{"compound": "cubic trinickel aluminide", "space_group": "Pm-3m, #221", "system": "Br interstitial (Br_i), minimum-energy Br site, 6 Ni in the coordination shell, Ni dislodged from host lattice sites, Br2 as source gas", "method": "PBEsol on rescaled r²SCAN geometries", "remark": "not checked against measurements; run without spin, though r2SCAN would give the crystal moments; the small cell strains the interstitial, raising its energy", "solution energy without ZPE correction [eV]": 5.06, "ZPE-corrected solution energy (ZPE from r2SCAN) [eV]": 5.10}